GeZr2SiO8 in Imm2 by r²SCAN → energy relative to the Cmm2 order with 60% unlike pairs 4.879 meV/atom